Simulation summary

[rev-vdW-DF2] TaWSe4 (P-6m2, hexagonal), +4.5% biaxial strain parallel to (0001), zero out-of-plane strain: mean distance to the nearest neighbour = 2.612 Å, shortest distance from Se to its first shell of neighbours = 2.597 Å, longest distance from Se to its first shell of neighbours = 2.627 Å
[DFT (LDA)] MnP-type nickel germanide, [010]–[001] shear strain: +4.5%: mean distance to the nearest neighbour = 2.303 Å, shortest distance from Ni to its first shell of neighbours = 2.303 Å, longest distance from Ni to its first shell of neighbours = 2.845 Å
[DFT-PBEsol] Hf2ZrGe3N8 (P1, triclinic), fixed Hf2ZrSi3N8 cell: mean distance to the nearest neighbour = 1.890 Å, mean distance from the Ge site to its 4 nearest neighbours = 1.859 Å
[DFT-PBEsol] aluminum tantalate (P2/c, monoclinic): mean distance to the nearest neighbour = 1.901 Å, lattice constant a = 4.529 Å, lattice constant b = 5.457 Å, lattice constant c = 4.888 Å, β of the conventional cell = 91.40 °, mean distance from the Al site to its 8 nearest neighbours = 2.179 Å
[DFT-PBE] GaAl3O6 (R-3), on the lattice of InAl3O6: mean distance to the nearest neighbour = 1.932 Å, mean distance from the Ga site to its 6 nearest neighbours = 2.062 Å
[DFT-PBEsol] TiTaSi4 (Amm2), +1% uniaxial strain along [010], other dimensions held: mean distance to the nearest neighbour = 2.512 Å, shortest distance from Ta to its first shell of neighbours = 2.619 Å, longest distance from Ta to its first shell of neighbours = 2.931 Å
[DFT-PBEsol] In4SbAs3 (P3m1): mean distance to the nearest neighbour = 2.654 Å, lattice constant a = 4.361 Å, lattice constant c = 14.36 Å, mean distance from the In site to its 4 nearest neighbours = 2.679 Å
[DFT-PBE] gamma-copper(I) chloride, uniaxially strained by +4.5% along [110], zero transverse strain: mean distance to the nearest neighbour = 2.379 Å, shortest distance from Cl to its first shell of neighbours = 2.379 Å, longest distance from Cl to its first shell of neighbours = 2.394 Å
[DFT-PBEsol] TiAl3-type TaGa3, fixed TaAl3 cell: mean distance to the nearest neighbour = 2.708 Å, mean distance from the Ga site to its 12 nearest neighbours = 2.811 Å
[DFT-PBE] Ti5SiN8 (I-4), +1% uniaxial strain along [100] (remark: doubtful: the differences between the cells may be largely numerical noise or rounding): mean distance to the nearest neighbour = 1.859 Å
[DFT-PBE] W5GeSi9 (Fmm2), -3% biaxial strain in the (001) plane, other dimensions held: mean distance to the nearest neighbour = 2.568 Å, shortest distance from Si to its first shell of neighbours = 2.556 Å, longest distance from Si to its first shell of neighbours = 2.663 Å
[DFT-PBE] ordered W0.5Mo0.5O3 (Amm2, orthorhombic), [010]–[001] shear strain: +3.38%: mean distance to the nearest neighbour = 1.784 Å, shortest distance from O to its first shell of neighbours = 1.718 Å, longest distance from O to its first shell of neighbours = 1.901 Å
[DFT-PBEsol] cubic perovskite CaMoO3, fixed SrMoO3 cell: mean distance to the nearest neighbour = 2.138 Å, mean distance from the Ca site to its 12 nearest neighbours = 2.793 Å
[DFT-PBEsol] ZrSSe, 2D sheet, biaxial strain ε∥ = +0.5%: mean distance to the nearest neighbour = 2.593 Å, height between the outermost atoms = 3.009 Å, shortest distance from Se to its first shell of neighbours = 2.688 Å, longest distance from Se to its first shell of neighbours = 2.688 Å
[DFT-PBE] molybdenum diselenide, 2D sheet, uniaxially strained in-plane by +1.2%, normal to a shortest lattice vector: mean distance to the nearest neighbour = 2.543 Å, height between the outermost atoms = 3.328 Å, shortest distance from Se to its first shell of neighbours = 2.543 Å, longest distance from Se to its first shell of neighbours = 2.553 Å, transverse strain in the plane = -0.256 %
[DFT (r2SCAN)] GaAl2As3 (P3m1, trigonal), +1.5% biaxial strain parallel to (0001), zero out-of-plane strain: mean distance to the nearest neighbour = 2.471 Å, shortest distance from As to its first shell of neighbours = 2.469 Å, longest distance from As to its first shell of neighbours = 2.489 Å
[DFT-PBE] NiPtAsI (P3m1), on the lattice of PdPtAsI: mean distance to the nearest neighbour = 2.586 Å, mean distance from the Ni site to its 7 nearest neighbours = 2.652 Å
[DFT (r2SCAN)] TaNbCN (Pm), +3% uniaxial strain along [100], other dimensions held: mean distance to the nearest neighbour = 2.049 Å, shortest distance from N to its first shell of neighbours = 2.032 Å, longest distance from N to its first shell of neighbours = 2.221 Å
[DFT (r2SCAN)] KWN2F (P4/mmm, tetragonal), fixed RbWN2F cell: mean distance to the nearest neighbour = 2.186 Å, mean distance from the K site to its 12 nearest neighbours = 2.902 Å
[DFT-PBE] IrAl (Pm-3m, cubic), fixed NiAl cell: mean distance to the nearest neighbour = 2.507 Å, mean distance from the Ir site to its 8 nearest neighbours = 2.507 Å
[DFT-PBE] TiSi2O6 (C222, orthorhombic), [001]–[100] shear strain: +3%: mean distance to the nearest neighbour = 1.658 Å, shortest distance from Ti to its first shell of neighbours = 1.813 Å, longest distance from Ti to its first shell of neighbours = 1.821 Å
[DFT-PBEsol] AgAl3 (Pm-3m), on the lattice of CuAl3: mean distance to the nearest neighbour = 2.757 Å, mean distance from the Ag site to its 12 nearest neighbours = 2.757 Å
[DFT-PBEsol] SnCd2Se2Te (P-3m1, trigonal), fixed SnGe2Se2Te cell: mean distance to the nearest neighbour = 2.868 Å, mean distance from the Cd site to its 6 nearest neighbours = 2.889 Å
[PBE+D3(BJ)] TiSSe (P3m1, trigonal), fixed SnSSe cell: mean distance to the nearest neighbour = 2.532 Å, mean distance from the Ti site to its 6 nearest neighbours = 2.561 Å